| compound | symmetry | case | functional | remark | energy of formation [eV] |
|---|---|---|---|---|---|
| Mo2 S2 Se1 Te1 | P3m1, #156 | neutral Mo_Te center, 24-site supercell, all Δμ = 0 relative to the elemental phases | DFT-LDA | doubtful: it includes the strain energy of another functional's geometry | 4.33 |
| S-phase MgCuAl2 | - | neutral V_Mg center, 32-site supercell, all Δμ = 0 relative to the elemental phases | r2SCAN meta-GGA | - | 1.42 |
| Ge1 Mg2 O6 Si1 | Cm, #8 | neutral V_O center (next to 1 Ge and 2 Mg), 30-site supercell, all Δμ = 0 relative to the elemental phases | SevenNet-0 (machine-learned potential) | - | 3.96 |
| CuPt-ordered In0.5Ga0.5As | R3m, #160 | neutral As_Ga center, 28-site supercell, all Δμ = 0 relative to the elemental phases | vdW-DF-C09 | doubtful: it includes the strain energy of another functional's geometry | 1.86 |
| hexagonal ZnTe | P6_3mc, #186 | neutral V_Te center, 36-atom supercell, Zn-rich conditions | MACE-MPA-0 (machine-learned potential) | - | 2.03 |
| Nb2CN | Imma | neutral N-on-C antisite (site 2 of 2), 32-atom cell, from the pure elements | SCAN | doubtful: it includes the strain energy of another functional's geometry | -1.05 |
| Al1 Cl3 | C2/m, #12 | neutral O_i center, -1.5% biaxial (001) strain, 32-atom supercell, Al-rich conditions | PBEsol+D3(BJ) | doubtful: it includes the strain energy of another functional's geometry | -0.11 |
| Ga8 S1 Se5 Te2 | Pm, #6 | neutral V_Se center (site 2 of 5), 32-site supercell, all Δμ = 0 relative to the elemental phases | BLYP+D3 | doubtful: it includes the strain energy of another functional's geometry | 2.97 |
| 2H-CuAlO2 | P63/mmc | neutral Cu-on-Al antisite, 32-atom cell, from the pure elements | MACE-MPA-0 (machine-learned potential) | - | 6.42 |
| parascandolaite (KMgF3) | - | neutral V_K center, 40-site supercell, all Δμ = 0 relative to the elemental phases | DFT (PBEsol) | doubtful | 6.57 |
| Bi1 Sb3 Te6 | - | neutral Sb_Te center (site 4 of 6) in a sheet, 20-site supercell, all Δμ = 0 relative to the elemental phases | SCAN | doubtful: it includes the strain energy of another functional's geometry | 1.02 |
| orthorhombic PdSi | - | neutral Pd_i center, 32-atom supercell, Si-rich conditions | r2SCAN meta-GGA | doubtful: it includes the strain energy of another functional's geometry | 2.52 |
| MoWS3Se | P3m1 | neutral Mo vacancy (next to 3 S and 3 Se), 36-atom cell, from the pure elements | PET-OMat-S+D3(BJ) (machine-learned potential) | - | 5.32 |
| CoCuAl4 | P4/mmm | neutral Cu vacancy, 24-atom cell, from the pure elements | DFT (PBEsol) | - | 0.78 |
| ordered Ge0.25Si0.75O2 | Cmmm, #65 | neutral Ge_Si center (site 1 of 2), 24-site supercell, all Δμ = 0 relative to the elemental phases | r2SCAN meta-GGA | doubtful: it includes the strain energy of another functional's geometry | 3.11 |
| Cl9 Cr2 Rb3 | P6_3/mmc, #194 | neutral V_Rb center (12-fold site), 28-site supercell, all Δμ = 0 relative to the elemental phases | DFT (PBEsol) | - | 4.34 |
| Bi1 Sb7 | R3m, #160 | neutral V_Sb center (site 2 of 3), 32-atom supercell, Sb-rich conditions | PET-MAD-S 1.6 (machine-learned potential) | - | 1.53 |
| Al1 Ga1 O3 | R32, #155 | neutral V_Al center, 40-site supercell, all Δμ = 0 relative to the elemental phases | PBEsol+D3 | doubtful: it includes the strain energy of another functional's geometry | 12.44 |
| CdPtF6 | R-3 | neutral Pt vacancy, 32-atom cell, from the pure elements | DFT-LDA | doubtful: it includes the strain energy of another functional's geometry | 10.09 |
| CuAl4 | Immm | neutral Cu vacancy, 35-atom cell, Al-rich | DFT (PBEsol) | - | 0.78 |
| tetragonal rutile SnO2 | - | neutral V_Sn center, 24-atom supercell, O-rich conditions | SCAN | doubtful: it includes the strain energy of another functional's geometry | 6.96 |
| Li5 Sn2 | R-3m, #166 | neutral V_Li center (next to 5 Li and 3 Sn), 28-atom supercell, Sn-rich conditions | DFT (PBE) | doubtful | 0.34 |
| YPbPSe | P4/mmm | neutral P-on-Se antisite, 32-atom cell, from the pure elements | DFT (PBE) | - | 1.19 |
| Cd1 S6 Zn5 | P3m1, #156 | neutral V_S center (site 4 of 6), 36-site supercell, all Δμ = 0 relative to the elemental phases | DFT (PBE) | - | 3.51 |